{"compound": "trigonal Te", "space_group": "P3121", "method": "PBE", "bulk modulus B [GPa]": 21, "lab value": "bulk modulus 23.02 GPa (hexagonal)"}
{"compound": "HfSnS2Te2", "space_group": "P3m1", "system": "+0.5% biaxial strain in the (0001) plane", "method": "PBE+D3(BJ)", "mean density of states in a window of roughly ±0.2 eV centred on EF [states/eV per atom]": 0.268, "ΔE vs. the undeformed cell [meV/atom]": 0.321, "⟨σ∥⟩ (tension positive) [GPa]": 0.487}